{"formula": "tetragonal CaCo2Ge2", "sg": "I4/mmm", "case": "dilute Ge-site B (BGe)", "xc": "r2SCAN", "enthalpy of solution at saturation [eV]": 0.75, "volume change of the host lattice [Å³ per solute atom]": -9.3}
{"formula": "orthorhombic CaNb2O4", "sg": "Pbcm", "case": "interstitial H atom (H_{i})", "xc": "HSE06", "(-/+) thermodynamic transition level above the valence band edge [eV]": 0.67, "(-/+) thermodynamic transition level below the conduction band edge [eV]": 1.40}
{"formula": "(131) monoclinic Ca5CuO6 surface", "sg": "C2/m", "case": "Ca5CuO6 termination above Ca5CuO6", "xc": "r2SCAN", "computed band gap energy at the crystal face [eV]": 0.90}
{"formula": "MnSbTe4", "sg": "C2/m", "xc": "r²SCAN+rVV10", "E_exfol [meV/Å^2]": 20.6, "energy cost per atom of exfoliating a layer [meV atom⁻¹]": 101, "exfoliation energy E_exf referenced to a more stable stacking sequence [meV/Å^2]": 22.4, "monolayer DOS at EF [per eV per atom]": 0.49, "work function of the layer [eV]": 5.05}
{"formula": "titanite-type CaAlTaO5", "case": "Ca-site La (LaCa), growth conditions most conducive to defect formation", "xc": "r²SCAN with HSE06 band edges", "remark": "further charges may be stable", "E_form at the VBM (q = +1) [eV]": -4.18, "E_form at the VBM (q = 0) [eV]": 0.62}
{"formula": "(010) orthorhombic Ti3Sn7O20 surface", "sg": "Cmmm", "case": "5 O termination above Ti3Sn7O10, from the bulk band edges", "xc": "r2SCAN", "CBM depth below vacuum [eV]": 5.41}
{"formula": "(100) cubic Ti2Ni surface", "sg": "Fd-3m", "case": "2 Ni termination above 2 Ti", "xc": "r2SCAN", "WF [eV]": 3.99}
{"formula": "(10-11) rhombohedral Y2BiSb surface", "sg": "R-3m", "case": "half a plane of Sb termination above Y", "xc": "r²SCAN+rVV10", "half the trace of the surface stress tensor (tensile positive) [N/m]": -0.1}